Simulation summary

When In₂BiSe₄ (P4/nnc) is calculated with SevenNet-l3i5 (machine-learned potential), the elastic stiffness coefficient c44 is 7.54 GPa, the Poisson's ratio (Voigt–Reuss–Hill average) is 0.242, the longitudinal acoustic velocity (polycrystalline average) is 2.282 km/s, the aggregate shear-wave velocity VS is 1.331 km/s and the Debye temperature from elastic constants is 137.9 K.